Q: What does DFT-r2SCAN give for MgZnO2 (space group No. 8)?
A: The shortest center-to-vertex distance in the Mg coordination polyhedron is 1.958 Å and the first-shell Mg bond distance (max.) is 1.971 Å.